{"compound": "MoTiC2", "space_group": "R-3m, no. 166", "method": "PBEsol", "DOS within ~0.2 eV of E_F [states/eV per atom]": 0.327, "average v_F [10⁵ m/s]": 5.374}
{"compound": "Ag3Ir", "space_group": "P-6m2, no. 187", "method": "PBE", "DOS within ~0.2 eV of E_F [states/eV per atom]": 0.674, "average v_F [10⁵ m/s]": 4.896}
{"compound": "fcc Al", "method": "PBE", "bulk modulus [GPa]": 79, "experimental value": "bulk modulus = 72 GPa (approximate value)"}
{"compound": "ordered Ta0.5Nb0.5Al", "space_group": "Fm-3m, no. 225", "method": "PBEsol", "lowest optical phonon frequency at Γ (imaginary shown as negative) [cm-1]": 108.0}